DFT results

## Nb impurity replacing Hf at the 180° DW on (010) in the polar o-phase (Pca2_1) of HfO2, wall without tetragonal-mode reversal or polar-layer shift, one q = +1 defect per 53 Å² of wall, located at (0, 0, 0) in the non-polar parent cell
LDA on r²SCAN+rVV10 geometries results
remark: not checked against measurements; uncorrected for its images' field, which can attract the wall
binding energy to the wall (positive if they attract): 0.193 eV
size of its energy difference between the two domains: 0.002 eV

## O-site vacancy at the (010)-plane 180° domain wall in Pca2₁ orthorhombic Hf0.5Zr0.5O2, unchanged tetragonal pattern, no offset of the polar layers, alternating (001) cation layers, defect of charge 0 at (0.25, 0.25, 0.25) in the nonpolar parent's unit cell, 4-coordinated O site, one defect per 53 Å² of domain wall
HSE06 on r²SCAN+rVV10 geometries results
remark: not checked against measurements
binding energy to the wall (positive if they attract): -0.002 eV
size of its energy difference between the two domains: 0.023 eV

## Si in place of Ga at the 180° domain wall on (10-10) in wurtzite GaN, the zigzag inversion boundary IDB*, charge +1, one defect per 99 Å² of wall
r²SCAN on r²SCAN+rVV10 geometries results
remark: not checked against measurements; uncorrected for its images' field, which can attract the wall
binding energy to the wall (positive if they attract): 0.183 eV
size of its energy difference between the two domains: 0.000 eV

## double Sc-for-Al substitution, as a pair, at the (10-10)-plane 180° domain wall in wurtzite AlN, zigzag inversion domain boundary IDB*, charge state 0, defect at fractional coordinates (0.333, 0.667, 0) and (-0.667, -0.333, 0) of the non-polar parent cell, one defect per 185 Å² of wall
PBEsol on r²SCAN+rVV10 geometries results
remark: not checked against measurements
binding energy to the wall (positive if they attract): 0.083 eV
size of its energy difference between the two domains: 0.000 eV